{"formula": "Ga2VO4", "sg": "P4122", "xc": "r2SCAN+U", "total magnetic moment per atom [Bohr magnetons per atom]": 0.0}
{"formula": "Fe3Ni4Al", "sg": "I4/mmm", "xc": "DFT-PBEsol", "self-consistently computed anisotropy field Ba with the PBEsol functional [T]": -0.296, "κ (magnetic hardness, self-consistent DFT-PBEsol)": 0.00, "(BH)_max upper bound (PBEsol, self-consistent) [kJ/m³]": 0, "μ_0M (PBEsol) [T]": 1.22}
{"formula": "AlYTeO6", "sg": "P-31c", "xc": "r2SCAN+rVV10", "total magnetic moment per atom [Bohr magnetons per atom]": 0.0}
{"formula": "cubic perovskite strontium manganite", "case": "along: 1 0 0", "xc": "DFT-r2SCAN", "ideal tensile strength along ⟨100⟩ [GPa]": 24.4, "ε at σ_max in tension [%]": 20}
{"formula": "Co2Mn5", "sg": "R-3m", "xc": "DFT-r2SCAN", "shear modulus μ [GPa]": 53, "elastic modulus (E) [GPa]": 138}
{"formula": "CoAl2O4", "sg": "Fd-3m", "xc": "spin-polarised G₀W₀@HSE06", "onset of empty d states above EC in HSE06-based G0W0 [eV]": 0.51}
{"formula": "CaSbS2Br", "sg": "C2/m", "case": "(101) surface", "xc": "r2SCAN+rVV10", "surface energy [J m-2]": 0.3}
{"formula": "MgBaSi", "sg": "P4/nmm", "xc": "DFT-r2SCAN", "heat of formation [eV atom⁻¹]": -0.5}
{"formula": "Co2MnGe", "sg": "Fm-3m", "observed": "ordered moment = 3.61 μB (for Mn, spin moment, neutron scattering), saturation magnetisation = 1.307 T (bulk)", "xc": "DFT-r2SCAN", "highest magnetic moment on any atom [μ_B]": 3.17, "magnetisation μ0M [T]": 1.27, "modulus of the electron spin polarization P(EF) [%]": 80, "energy of the lowest non-ferromagnetic order relative to the ferromagnetic state [meV per magnetic atom]": 149}
{"formula": "MnNiSi", "sg": "Pnma", "xc": "PBEsol+DMFT at 600 K with a fixed double counting, paramagnetic", "Eg (DMFT, paramagnetic) [eV]": 0.0, "maximum DMFT instantaneous local moment √⟨m_z²⟩ [μ_B]": 3.08, "DMFT long-time local moment along one axis in the paramagnetic state, maximum over sites [μ_B]": 2.71}
{"formula": "Mn4LaSi2", "sg": "Cmmm", "xc": "DFT-r2SCAN", "computed bandgap energy [eV]": 0.0}
{"formula": "FeGdSi", "sg": "P4/nmm", "xc": "r2SCAN+DMFT at 600 K with a fixed double counting", "relative DMFT spectral weight of the magnetic ions at the poorer gap edge (taken as 0 for no gap or a gap set by a wide band) [%]": 0.00, "site-averaged persistent magnetic moment μ_Fe in DMFT [μ_B]": 1.03}